Calculated properties

Compound  Space group  Case  Method  Remark  Result
beta-Ga2O3  C2/m  Cd on Ga's site, charge +1, spin 1, on the Ga site with 6 O at a mean 2.00 Å, about Cs symmetry, nucleus: Ga with 4 O at 1.82 to 1.89 Å, 3.33 Å from the atom with the most spin  DD-PBE0 on HSE06 geometries  the isotropic part lacks core polarization  A_iso(⁶⁹Ga) -15.9 MHz; axial hyperfine coupling constant b of ⁶⁹Ga (with A∥ = a + 2b) 0.32 MHz
bromine-doped cubic-phase ZnS (F-43m) (Br on 1.56% of S sites, 4.0×10²⁰ Br atoms per cm³)  -  periodic dopants in the neutral charge state, lattice vectors of the r2SCAN-relaxed undoped host, spin-orbit effects omitted  TASK on r²SCAN geometries  the same calculation in HSE06 missed its lab check  increase in the optical gap ΔEg,opt (undoped host, rigid bands, equal electron density) 0.703 eV; m*_opt (undoped host, rigid bands, same electron concentration) 0.399 mₑ; unscreened plasmon energy of the undoped host at matched electron density in the rigid-band approximation (RBA) 1.17 eV
reaction Ti(N(CH3)2)2Cl2* → Ti(N(CH3)2)2Cl* + Cl* on Al-terminated Al3Ti(110) precovered with 2.9 CH3CH(CH2)CH3 per nm²  -  surface cell area 1.4 nm²  harmonic transition-state theory on optB88-vdW//rev-vdW-DF2  the same calculation in rev-vdW-DF2 missed its lab check on clean surfaces' barriers; the barrier may be too high, as the path starts above the reactants' lowest state; the layer rearranges into a higher form than its reference, and a lower one may exist; the search may have missed a lower arrangement of the layer; may be too fast, as any rise to the separated fragments isn't counted  common logarithm of the reaction probability per surface collision from the gas phase at 300 °C, layer blocking not included -3.9
wurtzite aluminum nitride  P6_3mc  Cr dopant on an Al site, charge +1, spin 1, about C3v symmetry, nucleus: Al with 4 N at 1.87 to 1.94 Å, 3.07 Å from the atom with the most spin, mean of 3 alike  DD-PBE0 on HSE06 geometries  -  ²⁷Al nuclear quadrupole coupling constant (NQCC) 6.37 MHz; N↑ − N↓ in the atom's Voronoi cell 0.005 electrons
cubic AlSc  Pm-3m  Ar at a vacancy trap on the Al sublattice, 8 Sc and 1 Al around Ar, counting the energy to form the vacancy, Ar dissolved from its own gas, removed Al placed in a pure Al reservoir  RPBE on rescaled r²SCAN geometries  not checked against measurements  energy of solution ΔE_sol (ZPE not included) 5.64 eV; dissolution energy with r2SCAN zero-point correction 5.67 eV
N2H4 adsorbed on F-precovered Ir(211) with 12.8 F atoms per nm²  -  surface cell area 1.09 nm²  rev-vdW-DF2  the layer rearranges into a higher form than its reference, and a lower one may exist  adsorbate net charge from Bader charge analysis 0.59 e; work-function difference between the surface with and without the adsorbate -0.40 eV; top harmonic vibrational frequency of the adsorbed species 3289 1/cm
a free-standing (100) film of 6 cation layers cut from polar orthorhombic (Pca21) Hf0.5Zr0.5O2  -  polar axis c, Hf and Zr in alternate planes, 1×2 cell, bare, doped with 1 Mg for Hf and 1 O vacancy per 51 Å² cell, dopants in the outermost cation layer at the face with the lower vacuum level before doping  r²SCAN+rVV10  not checked against measurements  E_sol, Mg from rock-salt MgO, monoclinic HfO2 given off 0.204 eV per Mg; change with doping in E_vac(high) − E_vac(low), with high and low denoting the faces as ranked before doping 0.08 eV
hexagonal MoP (molybdenum phosphide)  P-6m2  C at a vacancy trap on the P sublattice, C with 6 Mo neighbors, incl. vacancy formation, μ_C from diamond, μ_P from pure P  PBEsol on rescaled r²SCAN geometries  not checked against measurements  energy of solution ΔE_sol (ZPE not included) 2.36 eV
a-In-Zn-O (cation ratio In:Zn = 5:1)  -  Zn atom (bonded to 4 O at 1.97 to 2.08 Å), melt-quench model no. 4, without defects  r²SCAN with semicore states  such values missed their lab check; a learned potential made the glass  ⁶⁷Zn C_Q -19.3 MHz
rhombohedral Pb2ZrTiO6 (PZT 50/50)  R3m  Li dopant on a Zr site  hybrid DFT (HSE06)  the host's gap is unsure  transition level ε(+/0) measured from the VBM 0.41 eV; donor ionization energy (+/0) 3.51 eV; transition level ε(0/3−) measured from the VBM 0.79 eV; transition level ε(0/3−) measured down from the CBM 3.13 eV
a-Ga-Zn-O (cation ratio Ga:Zn = 5:1)  -  H atom (neighbours Ga at 1.55 Å (which has 3 O), Ga at 2.13 Å (3 O); nearest O at 2.69 and 2.76 Å) at an O vacancy holding one H (charge -1; as H on metal; the missing O was bonded to 3 Ga; nearest metals Ga at 1.6 Å, Ga at 2.1 Å, Ga at 2.2 Å, Zn at 3.2 Å and Ga at 3.6 Å)  LAK on r²SCAN geometries  such values missed their lab check, which had only other elements; a learned potential made the glass; metals trap two of the electrons  ²H quadrupole coupling C_Q (eQV_zz/h) 0.087 MHz; asymmetry parameter of the nuclear quadrupole interaction 0.10
vitreous InGaZnO4  -  reaction Zn-O + CH3OH → Zn-OCH3 + H-O of one molecule with one Zn-O bond, at a representative 1.99 Å Zn–O bond, attacked Zn coordinated by 5 O, leaving O by 3 Zn and 1 Ga at 101°, 105° and 132° to the bond  r²SCAN on r²SCAN+rVV10 geometries  not checked against measurements; a learned potential made the glass; other bonds change too; the search is unsure in glasses with a metal  reactant complex energy with respect to the isolated molecule and the empty glass 3.88 eV
the reaction AlH(acac)* → AlH* + acac* on Al/Ru-terminated RuAl(110)  -  acac: acetylacetonate  optB88-vdW//rev-vdW-DF2  this method puts whole depositions too far uphill  ΔEr (each adsorbed species calculated separately) 1.04 eV
otherwise H-covered Si(001)-2×1  -  reaction Br* + H* → HBr(g) (recombinative desorption) at facing atoms of two dimer rows (Si-Br and Si-H), 2.36 nm² cell  RPBE//r²SCAN+rVV10  not checked against measurements  ΔE_rxn (to separated products) 2.84 eV
fluorinated m-HfO2(-111) holding 18.3 F/nm², after 2.3/nm² exchanges of O for 2 F  -  one impact of a neutral 25 eV Ar atom, perpendicular impact on a slab at 0 K, lateral offsets of 1.32 Å from F lying 1.0 Å above the uppermost host atom and 0.56 Å from Hf lying 0.5 Å below it, depth positive below that atom  r²SCAN molecular dynamics  the total energy wasn't well conserved; one trajectory, not a mean  ΔE_pot at 1.2 fs -0.02 eV; ΔE_pot at 7.1 fs 0.10 eV; ΔE_pot at 13 fs 1.11 eV; ΔE_pot at 19 fs 3.97 eV; ΔE_pot at 26.9 fs 6.06 eV; ΔE_pot at 32.9 fs 11.26 eV
a-In-Zn-O (cation ratio In:Zn = 2:1)  -  Zn atom (bonded to 3 O; to 4 O without the defect; 2.27 Å from the defect) at an O vacancy (charge 0; the missing O was bonded to 1 In and 3 Zn; nearest metals Zn at 1.9 Å, In at 2.2 Å, Zn at 2.3 Å, Zn at 2.3 Å and In at 3.3 Å)  HSE06 on r²SCAN geometries  such values missed their lab check; a learned potential made the glass; includes a lasting rearrangement of the glass  ⁶⁷Zn C_Q -7.7 MHz
the aqueous cleavage of the Si-Cl bond of Si(SiH3)3-Cl (a cluster model of silicon after a halogen's etch) by HO2⁻ (keeping its O-O bond)  -  3 further explicit waters, etchant at 1 mol/L, associative path  r²SCAN-D4/SMD//B3LYP-D4  this method missed its lab check  free energy ΔG of the reaction intermediate referenced to infinitely separated reactants (adduct, 25 °C) -52.3 kJ mol⁻¹
zinc-blende gallium arsenide  -  vacancy–S complex (Vac_As–S_As), total magnetic moment 1 μB for q = +1 and 0 μB for q = 0  hybrid DFT (HSE06)  one charge is never the lowest (negative U); from an extrapolated curve; such values missed their lab check  relaxation energy in charge state +1, from the equilibrium geometry of charge state 0 0.46 eV
Sn/Hf(0001) (single adatom, B step, triangular microfacet)  -  -  RPBE  the same calculation in r2SCAN+rVV10 missed its lab check on barriers  hop barrier on the terrace at the top of the step 0.232 eV; additional step-edge barrier for hopping down, taken as descent saddle energy minus terrace saddle energy 0.681 eV; ESB for descent by exchange (descent transition state relative to terrace transition state) -0.006 eV
gas-phase dissociative electron attachment e⁻ + PCl2(NHtBu) → PCl2⁻ + NHtBu  -  -  CCSD(T)//ωB97X-D3(BJ)  not checked against measurements  thermochemical onset at 0 K 1.70 eV
near-interface Mo vacancy in the amorphous SiO2/monolayer MoS2 stack  -  z = 3.1 Å into the ML MoS2 from interface 1, site with 6 S nearest neighbours  HSE06+D3(BJ)  one site in one model; includes a wider rearrangement of the stack; the carrier is trapped on other atoms nearby; a broken-symmetry spin state; this method missed its lab check  unrelaxed -1 → -2 transition level above the valence band of monolayer MoS2 2.08 eV; Franck-Condon shift in the final state of the -1 → -2 charge transition 0.75 eV; unrelaxed -2 → -1 transition level above the valence band of monolayer MoS2 1.38 eV; configuration-coordinate difference ΔQ between the -1 and -2 charge states 8.2 amu^½ Å
bond cleavage in SiH2Cl2* giving SiH2Cl* + Cl* on Si-terminated C54-TiSi2(111) after preadsorption of 15.4 F atoms nm⁻²  -  surface cell area 1.36 nm²  rev-vdW-DF2  this method missed its lab check on clean surfaces' barriers; the surface itself rearranges; the layer rearranges into a lower form than its reference; the layer has a lower arrangement that the search missed; counts from the reactant's rearranged layer; may include a further rebuilding of the surface  Ea from the adsorbed reactant 1.59 eV
a-SiO2 (4.1 OH/nm²)  -  C atom (in C6H18N3Sn; bonded to 3 H and N; one of 6 alike) of the adsorbed product of the step O-H* + Sn(NMe2)4 → O-Sn(NMe2)3* + HNMe2, surface coverage 0.69 nm⁻²  r²SCAN ΔSCF on r²SCAN+rVV10 geometries  not checked against measurements; one small patch, and a learned potential made the glass; the surface is metastable, as it has a lower form; the product may have lower forms  ΔEB(C 1s) vs. gas-phase Sn[N(CH3)2]4 (C bonded to 3 H and N) 0.44 eV; ΔBE_initial(C 1s) vs. C bonded to 3 H and N in Sn(NMe2)4(g) 0.93 eV; final-state (screening) part of the C 1s shift relative to C bonded to 3 H and N in gaseous Sn(NMe2)4 -0.49 eV
4H-silicon carbide  P6_3mc  Mg–Ga complex (Mg_Si–Ga_Si), 4H structure, net charge -1, Cs-symmetric geometry  RPBE at r²SCAN's lattice  the ground state's spin is unsure  average distance between the defect Mg atom and 4 neighboring C atoms 2.094 Å
gaseous Co(CO)2(NO)(NCMe)  -  name: (acetonitrile)dicarbonyl(nitrosyl)cobalt  binary-encounter-Bethe (BEB) theory on G0W0 levels//ωB97X-D3(BJ)  not checked against measurements; spin-contaminated  total electron-impact ionization cross section at 50 eV 18.0 Å²; total electron-impact ionization cross section at 70 eV 19.9 Å²; total electron-impact ionization cross section at 100 eV 20.4 Å²; total electron-impact ionization cross section at 200 eV 17.7 Å²; total electron-impact ionization cross section at 500 eV 11.3 Å²; total electron-impact ionization cross section at 1000 eV 7.11 Å²
W  Im-3m  ordered alloy with Au on 1 of 16 W sites, neutral W15Au cell of symmetry Pm-3m, in tension along [100], other stresses relaxed  RPBE  not checked against measurements; the functionals may not fail in the same way; earlier instabilities weren't tested  ideal tensile strength σ_ideal at the first Cauchy stress maximum 18.6 GPa; engineering strain at the peak of the tensile stress–strain curve 15 %; Δσ_ideal/σ_ideal(pure host) -32.1 %
gaseous Hf(NiPr2)(OMe)3  -  name: (diisopropylamido)trimethoxohafnium  r²SCAN-D4//ωB97X-D3(BJ)  not checked against measurements  first vertical ionization energy 7.07 eV; AIE 6.63 eV
amorphous In-Ga-Zn-O (In:Ga:Zn = 2:1:1)  -  interstitial H (charge 0; as H on metal; nearest metals Ga at 1.9 Å, Zn at 2.6 Å, Ga at 2.7 Å, Ga at 2.8 Å and In at 2.9 Å)  hybrid DFT (HSE06)  not checked against measurements; a learned potential made the glass  formation energy of this charge state above the mean of its two neighbours, positive if never stable, hydride only at -1 2.09 eV
H/Ge(100)-(2×1) at 1 ML coverage (one H on each dimerized Ge)  -  band of the C-C stretch of CH3 bonded to C (mixed with the rock of CH3 bonded to C; the higher in wavenumber of 2 such; one mode per cell) at the reacting site after the step Ge-H* + Hf(NEtMe)4 → Ge-Hf(NEtMe)3* + HNEtMe, cell area 1.3 nm²  rev-vdW-DF2  the product may have lower forms  harmonic vibrational wavenumber ν̃ 1043 1/cm
reaction Ni(Me-amd)2(g) + Al(C2H5)3(g) → Ni(s) + Al(Me-amd)(C2H5)2(g) + CH3NC(CH3)NCH2(g) + C2H6(g)  -  Me-amd: N,N'-dimethylacetamidinate  r²SCAN+rVV10//rev-vdW-DF2  this method missed its lab check, putting depositions too far uphill  ΔEel for the reaction -1.84 eV; free energy of reaction, ΔGr, at 200 °C and a partial pressure of 1 bar for each gas -2.50 eV; free energy of reaction, ΔGr, at 300 °C and a partial pressure of 1 bar for each gas -2.63 eV; free energy of reaction, ΔGr, at 400 °C and a partial pressure of 1 bar for each gas -2.76 eV
hexagonal NbSi2 (niobium disilicide)  P6_222  Sn dopant on a Si site  PBEsol on r²SCAN geometries  not checked against measurements  heat of solution of tin (references: bulk Sn and bulk Si) 1.57 eV
a-In-Zn-O (cation ratio In:Zn = 1:1)  -  Zn atom (bonded to 3 O; to 4 O without the defect; 1.67 Å from the defect) at an O vacancy (charge 0; the missing O was bonded to 1 In and 2 Zn; nearest metals Zn at 1.4 Å, Zn at 1.7 Å, In at 1.9 Å, Zn at 3.4 Å and Zn at 3.5 Å)  LAK on r²SCAN geometries  such values missed their lab check; a learned potential made the glass  ⁶⁷Zn C_Q -7.0 MHz